Simulation summary

amorphous InGaZnO4 (cooled at 270 K/ps), Ga atom (bonded to 4 O at 1.84 to 1.85 Å) (the higher in coupling of 2 such), defect-free, quenched sample 6 by LAK on r2SCAN geometries (remark: such values missed their lab check; a learned potential made the glass) → quadrupole coupling C_Q of ⁷¹Ga 18.8 MHz
amorphous Ga₂O₃, Ga atom (with a share of the trapped electrons; neighbours O at 1.85, 1.93, 2.04 and 2.12 Å; nearest metal Ga at 2.48 Å; 2.69 Å from the defect) at interstitial H (charge -1; as a hydroxyl; nearest metals Ga at 2.4 Å, Ga at 2.7 Å, Ga at 3.6 Å, Ga at 3.7 Å and Ga at 3.7 Å) by DFT-r2SCAN (remark: such values missed their lab check; a learned potential made the glass; metals trap two of the electrons, and in HSE06 such forms are almost never as stable as charge +1) → quadrupole coupling C_Q of ⁷¹Ga -15.9 MHz, field-gradient asymmetry η 0.86